Q: What does r2SCAN+rVV10 give for CS$_{2}$ (space group #64)?
A: The volume is 25 Å³/atom.